LaScNi2Sn2 (P-3m1, no. 164) by HSE06 → formation energy per atom -0.8 eV/atom
Au3Pd2In (P-6m2) by PBEsol → formation energy per atom -0.1 eV/atom
MgBeZnSe3 (P3m1) by HSE06 → formation energy per atom -1.0 eV/atom
ScNb2B6 (P6/mmm, no. 191) by vdW-DF3-opt1 (remark: doubtful: it includes the strain energy of another functional's geometry) → formation energy per atom -0.9 eV/atom
MgHfN2 (R-3m) by RPA@r²SCAN → formation energy per atom -1.6 eV/atom
TiW2Co (Imm2, no. 44) by HSE06 → formation energy per atom 0.0 eV/atom
BaCd2S3 (Immm, no. 71) by N12 → formation energy per atom -0.9 eV/atom
Y2Sc2AlN5 (Immm) by SCAN (remark: doubtful: it includes the strain energy of another functional's geometry) → formation energy per atom -1.8 eV/atom
Ti3GaC (Pm-3m, no. 221) by PBEsol → formation energy per atom -0.7 eV/atom
Ga2Hf2O7 (C2/m, no. 12) by SevenNet-l3i5 (machine-learned potential) → formation energy per atom -2.6 eV/atom
Sr2CaNi3Si6 (C2/m, no. 12) by rVV10 (remark: doubtful: it includes the strain energy of another functional's geometry) → formation energy per atom -0.5 eV/atom
Ru2NiGa (P4/mmm, no. 123) by r²SCAN → formation energy per atom -0.1 eV/atom
Sc3Ag2Zn (P4/mmm) by MS-PBEl → formation energy per atom -0.4 eV/atom
WAlSeS3 (Amm2, no. 38) by SOGGA → formation energy per atom -0.5 eV/atom
SrSiO3 (P212121, no. 19) by LDA (remark: doubtful: it includes the strain energy of another functional's geometry) → formation energy per atom -3.3 eV/atom [measured: SrSiO3 (C2/c): formation enthalpy -1633.9 kJ/mol (298 K)]
In2Al4Se3S3 (Cm) by r²SCAN+D3(BJ) → formation energy per atom -0.8 eV/atom
TaIn3 (I4/mmm, no. 139) by SCAN (remark: doubtful: it includes the strain energy of another functional's geometry) → formation energy per atom 0.2 eV/atom
Pt7Cu (Fm-3m, no. 225) by PET-OMat-S (machine-learned potential) → formation energy per atom -0.1 eV/atom
AsVO4 (I41/amd, no. 141) by PBEsol → formation energy per atom -1.7 eV/atom
VZn3 (Pm-3m, no. 221) by vdW-DF-cx (remark: doubtful: it includes the strain energy of another functional's geometry) → formation energy per atom -0.1 eV/atom
LiFeBr4 (I-4, no. 82) by AM05 → formation energy per atom -0.8 eV/atom
Ti3Mo3C4N2 (P4mm) by PET-OMAD-S (machine-learned potential) → formation energy per atom -0.7 eV/atom
Nb2S5 (C2/c, no. 15) by r²SCAN → formation energy per atom -0.9 eV/atom
CoPt3Si8 (Pm-3m) by SOGGA → formation energy per atom -0.6 eV/atom